Simulation summary

compound	symmetry	system	theory	remark	result
tetragonal BeCdGe2P4	I-4	T/K = 600	DFT-r2SCAN	-	ω at 50% κ_ph accumulation 47 cm^-1; ω at 90% κ_ph accumulation 115 cm^-1
rhombohedral AlIrF6	R-3	T/K = 600	DFT-r2SCAN	-	median mean free path Λ of thermal energy carriers 23 nm; κ-weighted median phonon speed 3.6 km s⁻¹; median relaxation time τ of the heat carriers 5.9 ps
tetragonal MgGaAlTe4	I-4	-	r2SCAN and r2SCAN+rVV10	-	high-frequency relative permittivity 7.08; ionic contribution to the dielectric constant 2.41; optical index n 2.66; optical birefringence 0.057; below-bandgap Fresnel reflectance 0.206; high-frequency polarizability α_∞ 35.8 Å³ per formula unit
tetragonal Ag6CrSiO8	I41/amd	-	r2SCAN with spin–orbit coupling	The undoped crystal's own electrons and holes change the coefficient by 10 μV/K or more up to 10²⁰ per cm³ at 300 K, up to 10²⁰ at 600 K and up to 10²¹ at 900 K, and the second set's often at heavier doping and lower temperature too. Those values, of which some even have their sign reversed, hang on the gap, and on giving electrons and holes the same relaxation time. r2SCAN can close a real gap. HSE06 gives these bands a gap of 0.68 eV	n_i(300 K) 4.9e+19 cm⁻³; n_i(600 K) 1e+20 cm⁻³; n_i(900 K) 1.7e+20 cm⁻³